Calculated properties

Within ωB97M-V//ωB97X-D3(BJ), the gas-phase dissociative electron attachment e⁻ + SiH2(OEt)2 → SiH2(OEt)⁻ + OEt (remark: not checked against measurements; a structure keeps a stray imaginary mode) is found to have a thermochemical threshold at 0 K of 3.62 eV.

Within r2SCAN on r2SCAN+rVV10 geometries, a C atom (in C2H5O; bonded to 3 H and C) of reacted MeCHO (turned into C2H5O (with H from the slab, on Ru)) on Ru(0001), with a full layer of H in fcc hollows (coverage 0.99 per nm²) (remark: other products may be lower; the hole is probably overscreened in this small cell) is found to have a net Bader charge of the core-ionized carbon atom, core-hole charge included of -1.13 e and a change in adsorbate Bader electron population from the ground state to the core-hole state (overestimates electron transfer) of 0.31.

Within PBEsol on r2SCAN geometries, the (110) antiphase domain boundary with a lateral shift in BAs [F-43m, cubic] (remark: not checked against measurements) is found to have a planar fault energy of 1489 mJ/m².

The reaction AsH3(g) → AsH2* + H* (dissociative adsorption; AsH2 goes to the Ga atom and H to the P atom) at two bonded surface atoms (bare Ga and bare P) on clean In0.5Ga0.5P(110) (1.36 nm² cell) was studied in ωB97M-V//r2SCAN+rVV10 (remark: not checked against measurements; one random arrangement of the alloy), where its adsorption energy before reaction, E(adsorbed) − E(separated) equals -0.65 eV and its reaction energy relative to the separated reactants equals -0.98 eV.

An O atom (bonded to 3 In; 3.47 Å from the defect) at an O vacancy (charge 0; the missing O was bonded to 3 In; nearest metals In at 2.0 Å, Zn at 2.2 Å, In at 2.4 Å, In at 2.5 Å and In at 2.9 Å) in amorphous In-Ga-Zn oxide (In:Ga:Zn = 5:1:3) was studied in r2SCAN (remark: not checked against measurements; a learned potential made the glass; the structure isn't a minimum in HSE06; it may ionize in a larger cell; with the core hole its sign may differ), where its initial-state O 1s binding energy relative to the average for oxygen in the defect-free film equals -0.46 eV and its initial-state O 1s core-level binding energy shift relative to the same atom in the defect-free structure equals 0.03 eV.

The etch reaction SrF2(s) + H(Me2amd)(g) → SrF(Me2amd)(g) + HF(g) (Me2amd = N,N'-dimethylacetamidinate) of SrF2 bulk [Fm-3m] was studied in RPBE//r2SCAN+rVV10 (remark: only r2SCAN+rVV10 has a lab check's verdict), where its energy change of the overall reaction per etched atom equals 3.80 eV.

Al on Ta's site paired with one Ta vacancy in Al3Ta [I4/mmm] (D022 structure) was studied in r2SCAN (remark: not checked against measurements), where its ΔVm for basal-plane hops equals 7.2 Å^3, its effective attempt frequency from the Vineyard formula, within the basal plane equals 730 THz and its modulus of the saddle-point imaginary phonon frequency for migration perpendicular to the c axis equals 3.0 THz.

A surface Zn atom (bonded to 4 O, and to Cl of the adsorbate; 3.4 Å below the adsorbate-free surface's top heavy atom) beside intact adsorbed SiCl4 on amorphous InGaZnO4 bearing 6.9 OH groups per square nanometer (coverage 0.86 per nm²) was studied in PBEsol ΔSCF on r2SCAN+rVV10 geometries (remark: its lab check passed, but had no case like this; one small patch, and a learned potential made the glass; the surface is metastable, as it has a lower form; at best metastable, as a reacted form is lower), where its binding energy offset of the zinc 2p3/2 photoemission peak from the substrate's own peak equals 0.21 eV.

The etch step CH3F(g) → CH3 (on 1 O) + F (on 1 Ir) (CH3F breaking its C-F bond) on bare (110) facet of IrO2 (1.20 nm² cell) was studied in rev-vdW-DF2//r2SCAN+rVV10 (remark: not checked against measurements), where its E_ads of the reactant prior to reaction (more negative = stronger binding) equals -0.89 eV and its reaction energy from the separated reactants to the product equals -2.17 eV.

Within r2SCAN, Ge (Fd-3m) with P on 3.12% of the Ge sites (1.4×10²¹ cm⁻³) (periodic array of neutral dopants, at the undoped r2SCAN lattice, no spin-orbit coupling, conduction band edge taken at L) (remark: not checked against measurements; the sampled k-points may miss some valleys) is found to have a height of the Fermi level above the conduction band bottom in the undoped crystal with the same free-electron density and a uniform neutralising background of 0.523 eV.

monoclinic (P21/c) ZrO2 with La on 3.12% of the cation sites, Gd on 3.12% of the cation sites and compensating vacancies on 1.56% of the O sites (stress-free, one quasi-random Zr30LaGdO63 cell) was studied in r2SCAN+rVV10, where its average Bader charge of La equals 2.13 e, its average Bader charge of Zr equals 2.68 e, its average Bader charge of Gd equals 2.20 e and its average Bader charge of O equals -1.34 e.

Within optB88-vdW//rev-vdW-DF2, the reaction MoO2(acac)2* + O* → MoO2(CH3C(O)CHC(CH2)O)(acac)* + OH* on Mo(321) (acac: acetylacetonate) (remark: the same calculation in rev-vdW-DF2 missed its lab check; the barrier may be far too high, as the path may not begin at the reactant's lowest pose) is found to have an E_act vs. separately adsorbed reactants of 1.75 eV.

Within scalar-relativistic ωB97M-V, the vanadium–palladium neutral-atom pair in isolation (lowest electronic state found, head-on collision, by centre-of-mass energy) (remark: not checked against measurements) is found to have a closest-approach distance at 1 eV of 1.772 angstrom, a closest-approach distance at 3 eV of 1.664 angstrom, a closest-approach distance at 10 eV of 1.472 angstrom, a closest-approach distance at 30 eV of 1.268 angstrom, a closest-approach distance at 100 eV of 1.026 angstrom and a closest-approach distance at 300 eV of 0.808 angstrom.

Er on Ga's site in β-Ga2O3 [C2/m] (on the 4i site with 6 O neighbours at a mean 2.00 Å) was studied in r2SCAN with HSE06 band edges, where its only stable charge state q equals 0.00 e.

Within rev-vdW-DF2//r2SCAN+rVV10, the reaction O(surface) + H2S(g) → S(surface) + H2O(g) on monoclinic HfO2 with 1.5 S-for-O substitutions per nm² on its originally clean (-111) facet (1.31 nm² cell) (remark: not checked against measurements) is found to have a mean energy change of the reaction on going from zero to this coverage of -0.27 eV and a mean energy of reaction for raising the coverage from 0.8 per nm² to this value of -0.21 eV.

Within r2SCAN+rVV10, the reaction MoCl5 → MoCl4* + Cl* on amorphous SiO2 surface bearing 4.1 OH groups per nm² (1.45 nm² cell) (remark: not checked against measurements; one patch of a glass that a learned potential made; the slab has a lower form) is found to have a ΔE, separated reactants → adsorbed products of -1.03 eV.

Within HSE06 on r2SCAN geometries, a Ga atom (bonded to 4 O; 3.61 Å from the defect) at interstitial H (charge -1; as H on metal; nearest metals In at 1.8 Å, In at 2.2 Å, Zn at 2.4 Å, In at 2.5 Å and In at 3.1 Å) in amorphous InGaZnO_x (In/Ga/Zn molar ratio 4/2/3) (remark: such values missed their lab check; a learned potential made the glass; usually not the lowest form at this charge) is found to have a ⁷¹Ga quadrupole coupling C_Q (eQV_zz/h) of 16.0 MHz.

the gas-phase bond fission of AlH3(NH3) yielding AlH2(NH3) + H was studied in ωB97M-V//ωB97X-D3(BJ) (remark: not checked against measurements), where its BDE(0 K) equals 3.83 eV.

Within rev-vdW-DF2, the band of the bend of OH bonded to two Al (the 3rd highest in wavenumber of 3 such; one mode per cell) at the reacting site before the step O-H* + HfI4 → O-HfI3* + HI on (0001)-oriented α-Al2O3 with a hydroxylated surface (15.3 bridging OH sites/nm²) (1.4 nm² cell) (remark: not checked against measurements; less sure, as it couples to atoms that were held) is found to have an IR intensity per cell with the field normal to the surface of 2.6 km/mol.

Within r2SCAN with half a core hole, an O atom (neighbours Zn at 1.90 Å (which has 4 O), In at 2.05 Å (5 O), In at 2.06 Å (6 O)) in amorphous In-Ga-Zn oxide (In:Ga:Zn = 3:1:2) (defect-free, quenched sample 1, 1 eV broadening, energy scale calibrated to ZnO's measured peak) (remark: such values missed their lab check; a learned potential made the glass) is found to have an E_onset (O K-edge, σ = 0.25 Mb) of 531.51 eV, a centroid energy of the O K-edge absorption spectrum between 528 and 548 eV of 538.66 eV, a position of the 1st of 5 absorption peaks at the O K edge of 533.9 eV, a photon energy of O K-edge absorption peak 2 of 5 of 537.0 eV, an energy of the 3rd of 5 peaks in the O K-edge XAS spectrum of 539.7 eV and an O K-edge NEXAFS peak position (4th of 5) of 541.8 eV.

An H atom (neighbours Zn at 1.85 Å (which has 4 O), Zn at 1.86 Å (4 O); nearest O at 2.37 and 2.47 Å) with the most spin in its sphere at interstitial H (charge 0; as H on metal; nearest metals Zn at 1.9 Å, Zn at 1.9 Å, Zn at 2.8 Å, Ga at 2.9 Å and Ga at 3.4 Å) in amorphous GaZnO_x (Ga/Zn = 1/2) was studied in HSE06 on r2SCAN geometries (remark: a learned potential made the glass; the structure isn't a minimum in HSE06; this form is never the stable one in HSE06), where its isotropic hyperfine coupling a_iso(¹H) equals 999 MHz, its smallest-magnitude eigenvalue of the ¹H hyperfine matrix equals 997 MHz, its principal hyperfine parameter Aii of ¹H (second largest in magnitude) equals 999 MHz and its ¹H A-tensor principal value (largest by absolute value) equals 1003 MHz.

Within r2SCAN-D4//ωB97X-D3(BJ), the gas-phase dissociative electron attachment e⁻ + SnMe2Br → SnMe2⁻ + Br (remark: not checked against measurements) is found to have a thermochemical threshold at 0 K of 1.79 eV.

Within r2SCAN+rVV10, single Pb adatom on freestanding single-layer h-BN with an N-centred tetravacancy (central N and its three neighbours removed) (where it lands) is found to have a Bader charge of Pb of 1.23 e, a local magnetic moment on the Pb atom from Hirshfeld partitioning of 0.00 μ_B, a M_tot of 0 μ_B and a shortest lead–nitrogen distance of 2.19 angstrom.

Within r2SCAN ΔSCF on r2SCAN+rVV10 geometries, a Sn atom (bonded to 2 N) of gaseous bis(bis(trimethylsilyl)amido)tin (Sn(hmds)2) (isolated molecule) (remark: its calibration, in a metal, may not carry over) is found to have a Sn 3d5/2 BE (vs. E_vac, one-point calibration to experiment) of 491.79 eV.

Within ωB97M-V/SMD//B3LYP-D4 with 12 explicit outer waters, the reaction [Sb(OH)4]⁻ + H3PO4 ⇌ [Sb(HPO4)(OH)2(H2O)]⁻ + H2O in aqueous solution (ligand, in any protonation state: phosphate) (remark: not checked against measurements, and ωB97M-V/SMD's mean absolute error on binding constants is 1.8 log units) is found to have a log10(Keq) at T = 25 °C of 11.7 and a standard reaction Gibbs energy at 25 °C of -66.8 kJ/mol.

Within r2SCAN+rVV10, an N atom (bonded to 3 C, and to Cu of the surface) of intact adsorbed NMe3 on clean Cu(111) (coverage 1.14 per nm²) is found to have a d(N–C) of 1.47 angstrom, a nitrogen–copper bond distance to the surface of 2.19 angstrom and a perpendicular height above the outermost heavy atom of the adsorbate-free substrate of 2.4 angstrom.

the gas-phase abstraction RhCl(CO)2 + CH3 → Rh(CO)2 + CH3Cl was studied in ωB97X-D3(BJ), where its Hirshfeld charge of Rh in the first product equals 0.03 e, its newly formed C–Cl bond distance in product 2 equals 1.77 angstrom, its MBO of the newly formed C–Cl bond in product 2 equals 0.97 and its Hirshfeld atomic charge of C in the second reaction product equals -0.08 e.

Within r2SCAN+rVV10 with HSE06 band edges + a polaron self-interaction correction, In substituting for Ge in cristobalite-like GeSe2 [I-42d, tetragonal] (remark: may be too deep; this method missed its lab check) is found to have a (0/-1) CTL above the VBM of 0.43 eV and a (0/-1) CTL below the CBM of 1.94 eV.

Within r2SCAN on r2SCAN+rVV10 geometries, the adsorbed product of the step O-H* + SiMe3(NMe2) → O-SiMe3* + HNMe2 on hydroxylated rutile SnO2(110), with 4.7 terminal OH and 4.7 bridging OH per nm² (coverage 0.78 per nm²) (remark: the product may have lower forms) is found to have a change in vacuum level on adsorption (after minus before) of -0.11 eV.

a free-standing (-111) film of 3 cation layers cut from monoclinic (P21/c) Hf0.5Zr0.5O2 (Hf and Zr in alternate planes, with 4 × (O replaced by 2 F) on each face per 44 Å² cell) was studied in r2SCAN+rVV10 (remark: not checked against measurements), where its mean F–cation distance for F atoms bonded to 1 cation at the surface equals 1.88 angstrom, its average atoms-in-molecules (AIM) charge per surface F atom bonded to 1 cation equals -0.65 e, its mean d(M–F_2c) at the surface equals 2.15 angstrom, its average Bader charge of surface F_2c equals -0.72 e, its mean d(M–F_3c) at the surface equals 2.24 angstrom and its average Bader charge of surface F_3c equals -0.79 e.

Within rev-vdW-DF2, cleavage of oxygen from surface-bound CO2, with CO and O both staying adsorbed, on NbSi2(10-12) terminated by silicon (remark: this method missed its lab check) is found to have a transition-state energy relative to the gas-phase reactant of -0.41 eV.

Within RPBE//rev-vdW-DF2, CH3CH(O)CH2N(CH2)CH2 dissociation into CH3CH(O)CH2NCH2 and CH2 on the Ni-terminated (100) surface of δ-Ni2Si (lattice axes b < a < c) (remark: not checked against measurements) is found to have an energy of reaction with all species adsorbed separately of 0.02 eV.